Si–Si oxidation by HO₂⁻(aq) in silicon modeled as the Si(OH)₃-SiH₃ cluster, 2 extra explicit H2O, [etchant] = 1 M, multistep oxidation pathway by ωB97M-V/SMD//B3LYP-D4 (remark: this method missed its lab check) => Gibbs energy change ΔG for forming the prereaction complex from the separated reactants at 25 °C -7.5 kJ/mol, first transition-state free energy referenced to the reactants at infinite separation (silicon–oxygen bond formation, 25 °C) 13.0 kJ/mol, free energy of the adduct intermediate relative to the isolated reactants at 25 °C 1.1 kJ/mol, Gibbs energy at 25 °C of the second activated complex (formation of Si–O, scission of Si–Si and O–O, transfer of hydrogen) taking the separated reactants as zero 22.4 kJ/mol, ΔG(separated reactants → product complex) at 25 °C -554.3 kJ/mol
amorphous Al₂O₃/amorphous InGa₃Zn₂O₈ heterostructure, O atom (bonded to 2 Al at 1.78 to 1.94 Å, 1 Zn at 1.99 Å and 1 Ga at 2.29 Å; 0.5 Å into the amorphous Al2O3 from the interface) in a stack by r²SCAN ΔSCF on HSE06 geometries (remark: atoms' shifts narrowly missed their lab check; one small model of the interface; includes this model's interface dipole) => core-level shift (CLS) of O 1s from its mean binding energy at interior sites of the amorphous InGa₃Zn₂O₈ 0.28 eV